Calculated properties

r²SCAN run on Cr5As4 in I4/m finished: elastic tensor component C16 = 9.6 GPa
r²SCAN run on calcium vanadium oxide Ca10V6O25 in #147 finished: density of states effective mass for electrons = 6.5 m0, effective density of states at the conduction band edge at room temperature = 4.2e+20 cm^-3, CB1–CB2 separation = 0.02 eV, effective hole mass for density of states calculations = 26 m0, effective density of states in the valence band at room temperature = 3.4e+21 cm^-3, energy separation ΔE to the next valence band = 0.00 eV
r2SCAN shifted to the HSE06 gap run on ClLaO4S in #14 finished: photon energy at which the direct absorption coefficient reaches 1 μm⁻¹ = 6.55 eV, computed absorption threshold measured from the band-gap energy = 0.04 eV, photon energy at which the direct absorption coefficient reaches 10 μm⁻¹ = 6.73 eV, direct absorption coefficient at 589 nm = 0.00 per μm, η_max of an ideal 0.5 μm thick solar cell (direct transitions only) = 0.0 %
r²SCAN run on TiTaMo intermetallic in #156 finished: Ti 3d electron count per atom (filled states) = 2.8, occupied Ti 3d band center relative to the Fermi level = -1.51 eV, Ta 5d electron count per atom (filled states) = 4.0, occupied Ta 5d band center relative to the Fermi level = -1.91 eV, Mo 4d electron count per atom (filled states) = 5.4, occupied Mo 4d band center relative to the Fermi level = -1.94 eV
r²SCAN run on uranium osmium boride UOsB4 in #65 finished: B–B nearest-neighbor distance = 1.74 Å, NN Os–B separation = 2.25 Å, NN U–B separation = 2.64 Å
r2SCAN+rVV10 run on strontium cadmium phosphide Sr2CdP2 in #36 finished: V/N = 26.7 Å3/atom
r²SCAN run on BaZnIn2Al in I-4m2 finished: average partial charge on barium by Bader partitioning = 1.22 e, average partial charge on zinc by Bader partitioning = -0.21 e, average partial charge on indium by Bader partitioning = -0.73 e, average partial charge on aluminum by Bader partitioning = 0.46 e
r2SCAN+U run on FeF3 in Fd-3m finished: magnetization M = 0.00 Bohr magnetons per atom
r²SCAN run on Mg2Ni3Ir intermetallic in #194 finished: L* (CIELAB colour) = 82, CIE 1976 a* coordinate = 1, CIELAB yellow-blue coordinate b* = 2, C* (CIELAB color) = 3
r²SCAN run on bismuth zinc titanate in #99 finished: density = 7.74 g/cc
r²SCAN run on C5N3Ti16 in #8 finished: elastic tensor component C11 = 295 GPa, elastic tensor component C12 = 119 GPa, elastic tensor component C13 = 83.9 GPa, elastic tensor component C22 = 303 GPa, elastic tensor component C23 = 81.7 GPa, elastic tensor component C33 = 325 GPa
r2SCAN with spin–orbit coupling run on C11H12F2O4 in #5 finished: spin-orbit-induced spin splitting in the valence band = 0.00 meV, conduction band spin-splitting energy = 0.00 meV
r²SCAN run on La3MnFeS7 in P63 finished: average partial charge on lanthanum by Bader partitioning = 1.95 e, average partial charge on manganese by Bader partitioning = 1.21 e, average partial charge on iron by Bader partitioning = 1.23 e, average partial charge on sulfur by Bader partitioning = -1.18 e
r²SCAN run on TiNiPd in C2/m finished: elastic tensor component C46 = -12.5 GPa
r²SCAN run on Mg3Rh2PtZn3 in P-62m finished: spectral width of the indefinite-permittivity range = 0.00 eV, mean imaginary part of the interband dielectric function from 800 to 2500 nm = 34
r2SCAN+rVV10 run on C12H12CoN10O2 in Aea2 finished: NN O–H separation = 0.97 Å, NN C–H separation = 1.08 Å, N–N nearest-neighbor distance = 1.32 Å, NN C–N separation = 1.33 Å, C–C nearest-neighbor distance = 1.38 Å, NN Co–O separation = 2.02 Å
r2SCAN+rVV10 shifted to the HSE06 gap run on rubidium cerium terbium sulfide Rb3Ce2TbS6 in #12 finished: RI (λ = 589 nm, ⊥ ab plane) = 1.98, refractive index nb at 589 nm = 2.09, na(589 nm) = 2.09
r2SCAN+rVV10 run on calcium actinium indium nitride CaAc2InN in #123 finished: N_3d(EF) of Ca in states/(eV·Ca atom) = 0.070, N_6d(EF) of Ac in states/(eV·Ac atom) = 0.23, N_5f(EF) of Ac in states/(eV·Ac atom) = 0.026, N_5s(EF) of In in states/(eV·In atom) = 0.005, N_5p(EF) of In in states/(eV·In atom) = 0.26, N_2p(EF) of N in states/(eV·N atom) = 0.008
r2SCAN+rVV10 run on Ba6I3SbTe2 in #12 finished: heat of formation = -1.82 eV per atom
r²SCAN run on vanadium gallium carbide V2GaC in #166 finished: computed E_gap = 0.00 eV
r²SCAN run on BaIInO6 in #149 finished: computed minimum vertical band gap in the presence of SOC = 3.04 eV
r²SCAN run on copper(II) gallate in #141 finished: VB1–VB2 splitting in the spin channel of the VBM = 0.00 eV
r²SCAN run on Sc5Pt intermetallic in #12 finished: computed E_gap with SO coupling = 0.00 eV
r²SCAN run on Y5Ni2Ag intermetallic in #140 finished: heat of formation = -0.26 eV per atom
r²SCAN run on LaPdCuAl2 intermetallic in #129 finished: ε2 at 0.5 eV excluding the intraband (Drude) term = 100, ε2 at 0.75 eV excluding the intraband (Drude) term = 45, ε2 at 1 eV excluding the intraband (Drude) term = 28, ε2 at 1.25 eV excluding the intraband (Drude) term = 21, ε2 at 1.5 eV excluding the intraband (Drude) term = 18, ε2 at 2 eV excluding the intraband (Drude) term = 13
r²SCAN run on ordered Ba0.5Sr0.5CuAs2 in #38 finished: V/N = 22.0 Å3/atom
r²SCAN run on LaAl3 in Cmcm finished: Drude plasma energy ħΩ_p = 2.39 eV, vF,rms = 4.83 ×10⁵ m/s, ρ0 × λ = 44.2 ×10⁻¹⁶ Ω m², min. plasma freq. = 2.06 eV, ħω_p (max) = 2.66 eV, best-axis ρλ = 36.0 ×10⁻¹⁶ Ω m²
r2SCAN+rVV10 run on rubidium lithium antimonide Rb2LiSb in #63 finished: rubidium electric field gradient (Vzz) = -2.86 ×10²¹ V/m², (Vxx − Vyy)/Vzz at the Rb site = 0.71, Rb quadrupolar coupling magnitude = 9.24 MHz, highest-frequency Rb NQR line = 5.00 MHz, lithium electric field gradient (Vzz) = -0.37 ×10²¹ V/m², (Vxx − Vyy)/Vzz at the Li site = 0.03
r2SCAN+U shifted to the HSE06 gap run on CuMnO8Se2 in #12 finished: refractive index nb at 589 nm = 1.87, index of refraction at 589 nm along a principal axis tilted 23° from a = 1.88, refractive index n for 589 nm light polarised at 29° to the c axis = 1.95
r2SCAN+rVV10 run on La2Pd2Bi intermetallic in #127 finished: La 5d electron count per atom (filled states) = 2.0, occupied La 5d band center relative to the Fermi level = -2.48 eV, La 4f electron count per atom (filled states) = 0.2, occupied La 4f band center relative to the Fermi level = -1.97 eV, Pd 4d electron count per atom (filled states) = 9.3, occupied Pd 4d band center relative to the Fermi level = -3.30 eV
r²SCAN run on AsO3Rb3S in #11 finished: NN As–O separation = 1.69 Å, NN As–S separation = 2.20 Å, NN Rb–O separation = 2.71 Å
r²SCAN run on Y3HfAl8 intermetallic in #160 finished: DOS(EF) (with SOC) = 0.37 per eV per atom, atomization energy per atom with SOC = 4.45 eV per atom